Simulation summary

compound & space group & system & method & remark & normal Hall coefficient at 295 K (low field, negative for n-type conduction) [×10⁻¹⁰ m³/C] \\
\hline
L12 LuPt3 & Pm-3m & r2SCAN structure & r2SCAN + spin-orbit coupling + Boltzmann transport with a constant relaxation time & the same calculation in r2SCAN missed its lab check on Hall coefficients for a constant mean free path & 2.37 \\